Simulation summary

When the reaction Ir(cyclo[CH2CHCHCHCHCH])(EtCp)* → Ir(EtCp)* + cyclo[CH2CHCHCHCHCH]* on Ir(111) is calculated with rev-vdW-DF2 (remark: this method missed its lab check), the activation energy (Ea) relative to the adsorbed reactant state is 0.58 eV. We ran HSE06 on r²SCAN geometries on a Zn atom (bonded to 4 O; 3.62 Å from the defect) at an O vacancy (charge 0; the missing O was bonded to 1 In and 3 Zn; nearest metals Zn at 1.5 Å, Zn at 1.6 Å, In at 2.0 Å, Zn at 3.1 Å and Ga at 3.6 Å) in amorphous In-Ga-Zn oxide (In:Ga:Zn = 2:1:2) (remark: such values missed their lab check; a learned potential made the glass) and found that its ⁶⁷Zn quadrupole coupling constant (C_Q) is 20.7 MHz.